Simulation summary

Task: estimate the r²SCAN+rVV10 result for a freestanding (001)-oriented Hf₀.₅Zr₀.₅O₂ thin film 6 cation layers thick, cut from the ferroelectric orthorhombic Pca2_1 phase (polar axis c, Hf and Zr in alternate planes, with 1 × (3 O replaced by 2 N) on each face per 26 Å² cell, faces named by its polarization as cut) (remark: not checked against measurements).
Answer: energy of the uncleaved crystal above the bulk monoclinic phase (space group P21/c) 39.3 meV per cation

Task: estimate the r²SCAN+rVV10 result for a free-standing cubic (P4̄3m) HfO₂(111) slab with 5 cation layers (each face losing 2 O per 44 Å² and gaining 2 F for every O lost) (remark: not checked against measurements).
Answer: energy of the uncleaved crystal above the bulk monoclinic phase (space group P21/c) 152.1 meV per cation